When Be3 O18 Si6 Y2 (P6/mcc) is calculated with r2SCAN, of the electrons alone, at long wavelengths, the refr. index is 1.583 and the birefringence is 0.033.